Simulation summary

Calculations on the Cr interstitial in ZrO2 (space group No. 137) with HSE (remark: a lower state may be missing; less sure for a partly filled d or f shell; a charge may not be stable; the host's gap may be too narrow; this method missed its lab check) yield a (4+/3+) transition level above the valence band of 1.46 eV and a (4+/3+) transition level below the conduction band of 4.28 eV.
With dielectric-dependent range-separated hybrid r2SCAN, we obtain for Co substituting for S in free-standing monolayer 2H-WS2 (remark: such values missed their lab check) a (+/0) donor level above the valence band of 0.99 eV, a (+/0) donor level below the conduction band of 1.93 eV, an ε(+1/0) − E_vac of -5.44 eV, a (0/-) acceptor level above the valence band of 2.38 eV, a (0/-) acceptor level below the conduction band of 0.55 eV and an ε(0/-1) − E_vac of -4.06 eV.
With r2SCAN+rVV10, we obtain for K adatom on free-standing monolayer 2H-MoTe2 (remark: a carrier spreads over the cell; such values missed their lab check) a (0/-) acceptor level above the valence band of 1.44 eV, a (0/-) acceptor level below the conduction band of -0.27 eV and an ε(0/-1) − E_vac of -3.63 eV.
With rev-vdW-DF2, we obtain for Sb adsorbed on free-standing monolayer 1T-ZrSe2 (remark: a carrier spreads over the cell; its spin or shape changed in this method; such values missed their lab check) a (+/0) donor level above the valence band of 0.28 eV, a (+/0) donor level below the conduction band of 0.18 eV and an ε(+1/0) − E_vac of -5.49 eV.
Calculations on a B-on-Sb substitution in zinc-blende AlSb with HSE06 + a hydrogenic model with r2SCAN's band mass (remark: spin-orbit coupling matters here, and is left out) yield a (0/-) acceptor level above the valence band of 0.06 eV, a (0/-) acceptor level below the conduction band of 1.70 eV, a (-/2-) double acceptor level above the valence band of 0.22 eV and a (-/2-) double acceptor level below the conduction band of 1.54 eV.
Calculations on a Mo-on-Hf substitution in HfSiO4 (space group No. 141) with r2SCAN with HSE06 band edges (remark: less sure for a partly filled d or f shell; an unsure finite-size correction; the carriers may be the host's own; a charge may not be stable; the host's gap may be too narrow) yield a (-/4-) transition level above the valence band of 6.58 eV and a (-/4-) transition level below the conduction band of 0.67 eV.
With DD-r2SCAN, we obtain for the H interstitial in ZB GaAs (global-minimum configuration found for each charge state) a (+/-) transition level above the valence band of 0.89 eV, a dε(+1/-1)/dP, referenced to the VBM of -30 meV/GPa and a linear pressure coefficient of E_CBM − ε(+1/-1) of 144 meV/GPa.
Calculations on a Rh-on-Si substitution in zinc-blende Si0.5Ge0.5 (atomically ordered alloy, global-minimum geometry for each charge state q) with DD-r2SCAN (remark: the same atoms are lower as another defect; the spin is unsure; not checked against measurements) yield a (0/-) acceptor level above the valence band of 0.81 eV, a dε(0/-1)/dP, referenced to the VBM of -6 meV/GPa and a linear pressure coefficient of E_CBM − ε(0/-1) of -11 meV/GPa.
Calculations on a B-on-Si substitution in 3C-SiC (space group No. 216) with HSE (remark: may be too deep; not checked against measurements) yield a (0/-) acceptor level above the valence band of 0.41 eV and a (0/-) acceptor level below the conduction band of 1.82 eV. Measurements on SiC (3C, F-43m) find a defect level above the valence band of 0.3 eV (for B, acceptor, shallow level) and a defect level above the valence band of 0.73 eV (for B, acceptor, deep level).
Calculations on a B-on-Ga substitution in α-GaN (spin magnetic moments of 1 and 0 μB in charge states +1 and 0, respectively) with r²SCAN (remark: one charge would lose its carrier to a band; this method missed its lab check) yield a (+/0) donor level above the valence band of -0.40 eV and a (+/0) donor level below the conduction band of 2.77 eV.
With rev-vdW-DF2, we obtain for Nb substituting for Mo in free-standing monolayer 2H-MoSe2 (remark: such values missed their lab check) a (0/-) acceptor level above the valence band of 0.42 eV, a (0/-) acceptor level below the conduction band of 1.08 eV and an ε(0/-1) − E_vac of -5.12 eV.
Calculations on a vacancy of Te beside a vacancy of Te in the same plane in free-standing monolayer GaTe with r2SCAN+rVV10 (remark: such values missed their lab check) yield a (+/0) donor level above the valence band of 0.11 eV, a (+/0) donor level below the conduction band of 1.73 eV, an ε(+1/0) − E_vac of -5.42 eV, a (0/-) acceptor level above the valence band of 1.04 eV, a (0/-) acceptor level below the conduction band of 0.81 eV and an ε(0/-1) − E_vac of -4.50 eV.
With G0W0 from r2SCAN + r2SCAN relaxation energies, we obtain for the Mg interstitial in diamond (C) (remark: the carriers may be the host's own; a lower state may be missing; an unsure finite-size correction; the host's gap may be too narrow; not converged with the cell's size; not checked against measurements) a (2+/+) double donor level above the valence band of 2.70 eV.
Calculations on interstitial C in β-Si3N4 (space group P63/m) (in its lowest form at each charge) with DD-r2SCAN (remark: not checked against measurements) yield a (-/2-) double acceptor level above the valence band of 4.24 eV, a dε(-1/-2)/dP, referenced to the VBM of 19 meV/GPa and a linear pressure coefficient of E_CBM − ε(-1/-2) of -5 meV/GPa.
With r2SCAN+rVV10 + spin-orbit coupling, we obtain for S adsorbed on free-standing monolayer 1T-HfS2 (remark: such values missed their lab check) a (2+/0) transition level above the valence band of -0.22 eV, a (2+/0) transition level below the conduction band of 1.78 eV, an ε(+2/0) − E_vac of -6.86 eV, a (0/2-) transition level above the valence band of 1.70 eV, a (0/2-) transition level below the conduction band of -0.14 eV and an ε(0/-2) − E_vac of -4.94 eV.
Calculations on interstitial H in alpha-AlF3 (space group R-3c) with DD-RSH-CAM (remark: the host's gap may be too wide; this method missed its lab check) yield a (+/0) donor level above the valence band of 9.88 eV, a (+/0) donor level below the conduction band of 5.64 eV, a (0/-) acceptor level above the valence band of 11.54 eV and a (0/-) acceptor level below the conduction band of 3.98 eV.
With r²SCAN, we obtain for interstitial In in amorphous Si4O5N2 (lowest-energy site per supercell, averaged over supercells) (remark: not checked against measurements; a learned potential made the glass) a (2+/+) double donor level above the valence band of 0.05 eV.
With HSE06 + a hydrogenic model with r2SCAN's band mass, we obtain for a Be-on-Al substitution in CuAu-I Ga0.5Al0.5As (ordered alloy) (remark: not checked against measurements) a (0/-) acceptor level above the valence band of 0.04 eV and a (0/-) acceptor level below the conduction band of 1.81 eV.
With HSE, we obtain for a Zn-on-Al substitution in Al7BN8 (space group No. 8) (ordered compound, not a random alloy, Wyckoff site 4b, 4 × N at d_avg = 1.90 Å) (remark: a charge may not be stable; the host's gap may be too narrow; not checked against measurements) a (3+/2+) triple donor level above the valence band of 0.02 eV and a (3+/2+) triple donor level below the conduction band of 5.04 eV.
With r2SCAN+rVV10 + spin-orbit coupling, we obtain for S_Sn in a puckered SnS single layer without substrate (remark: the same atoms are lower as another defect; one charge is never the lowest in HSE06 (negative U); such values missed their lab check) a (+/0) donor level above the valence band of -0.04 eV, a (+/0) donor level below the conduction band of 1.82 eV, an ε(+1/0) − E_vac of -5.00 eV, a (0/-) acceptor level above the valence band of 0.75 eV, a (0/-) acceptor level below the conduction band of 1.04 eV and an ε(0/-1) − E_vac of -4.22 eV.
Calculations on the Cr interstitial in β-Ga2O3 with DD-RSH-CAM (remark: a lower state may be missing; less sure for a partly filled d or f shell; the host's gap may be too wide; this method missed its lab check) yield a (4+/3+) transition level above the valence band of 1.18 eV, a (4+/3+) transition level below the conduction band of 4.57 eV, a (3+/2+) triple donor level above the valence band of 4.45 eV and a (3+/2+) triple donor level below the conduction band of 1.30 eV.
Calculations on the O-Zn pair (O_N–Zn_Al) in w-AlN (global-minimum configuration found for each charge state) with r²SCAN (remark: one charge would lose its carrier to a band; not checked against measurements) yield a (+/0) donor level above the valence band of -0.01 eV, a dε(+1/0)/dP, referenced to the VBM of 1 meV/GPa and a linear pressure coefficient of E_CBM − ε(+1/0) of 41 meV/GPa.
Calculations on Al on W's site in 2H-WSe2 (space group P63/mmc) with HSE (remark: not checked against measurements) yield a (0/-) acceptor level above the valence band of 0.53 eV, a (0/-) acceptor level below the conduction band of 0.98 eV, a (-/2-) double acceptor level above the valence band of 1.05 eV and a (-/2-) double acceptor level below the conduction band of 0.46 eV.
Calculations on a W-on-As substitution in As2Se3 (space group No. 12) (4i lattice site, nearest-neighbour shell of 6 Se atoms, mean separation 2.68 Å) with r2SCAN+rVV10 with HSE06 band edges (remark: spin-orbit coupling matters here, and is left out; less sure for a partly filled d or f shell; this method missed its lab check) yield a (3+/+) transition level above the valence band of 0.39 eV and a (3+/+) transition level below the conduction band of 0.67 eV.
Calculations on the V_Mo vacancy in freestanding 1L-MoS2 (2H phase) at biaxial strain ε = +2% (tensile) with r2SCAN+rVV10 (remark: such values missed their lab check) yield a (+/0) donor level above the valence band of -0.32 eV, a (+/0) donor level below the conduction band of 1.61 eV, an ε(+1/0) − E_vac of -6.33 eV, a (0/-) acceptor level above the valence band of 0.66 eV, a (0/-) acceptor level below the conduction band of 0.63 eV and an ε(0/-1) − E_vac of -5.35 eV.
With G0W0 from r2SCAN + r2SCAN relaxation energies, we obtain for a B-on-O substitution in monoclinic HfO2 (space group No. 14) (Wyckoff 4e, neighbour shell 3 × Hf + 1 × O, d_avg = 2.19 Å) (remark: an unsure finite-size correction; the host's gap may be too narrow; not converged with the cell's size; not checked against measurements) a (5+/3+) transition level above the valence band of 3.15 eV.
Calculations on a substitutional Rh dopant in diamond cubic Si (global-minimum configuration found for each charge state) with HSE (remark: the spin is unsure) yield a (0/-) acceptor level above the valence band of 0.89 eV, a dε(0/-1)/dP, referenced to the VBM of -11 meV/GPa and a linear pressure coefficient of E_CBM − ε(0/-1) of -6 meV/GPa. Experiment gives Si (Fd-3m) a defect level below the conduction band of 0.31 eV (for Rh, acceptor, substitutional).
Calculations on a Mn-on-Zn substitution in wurtzite ZnO (spin magnetic moments of 3 and 4 μB in charge states +2 and +1, respectively) with HISS (remark: this method missed its lab check) yield a (2+/+) double donor level above the valence band of 0.25 eV and a (2+/+) double donor level below the conduction band of 3.21 eV.
Calculations on O interstitial in amorphous In-Zn-O (In:Zn = 1:1) (site with a peroxide configuration at q = 0, O–Zn and O–In bonds of 1.96 and 2.13 Å on one O and 1.92 and 2.35 Å on the other, respectively) with HSE (remark: a learned potential made the glass; not checked against measurements, and a related check on crystals missed; one site in one model) yield a (0/2-) transition level above the valence band of 1.19 eV.
With r²SCAN, we obtain for the Si-O pair (Si_Hf–O_i) in ordered Hf0.5Zr0.5O2 (space group No. 7) (atomically ordered alloy, global-minimum geometry for each charge state q) (remark: not checked against measurements) a (0/2-) transition level above the valence band of 1.39 eV, a dε(0/-2)/dP, referenced to the VBM of 11 meV/GPa and a linear pressure coefficient of E_CBM − ε(0/-2) of 2 meV/GPa.
Calculations on a single Pt atom adsorbed on a free-standing β-arsenene monolayer with r2SCAN+rVV10 (remark: the same atoms are lower as another defect; such values missed their lab check) yield a (0/-) acceptor level above the valence band of 1.55 eV, a (0/-) acceptor level below the conduction band of 0.37 eV and an ε(0/-1) − E_vac of -4.12 eV.
With r²SCAN, we obtain for the N-vacancy pair (N_O–V_O) in alpha-Al2O3 (space group No. 167) (global-minimum configuration found for each charge state) (remark: not checked against measurements) a (+/0) donor level above the valence band of 3.24 eV, a dε(+1/0)/dP, referenced to the VBM of -14 meV/GPa and a linear pressure coefficient of E_CBM − ε(+1/0) of 64 meV/GPa.